Within PBE0-D3(BJ), gaseous Ga(GeH3)Cl2 is found to have a Ga-Ge distance (centre to ligand) of 2.408 Å, a Ga-Cl distance (centre to ligand) of 2.135 Å, an intrinsic atomic orbital charge on the central Ga of 0.63 e and a Bader charge on the central Ga of 1.14 e.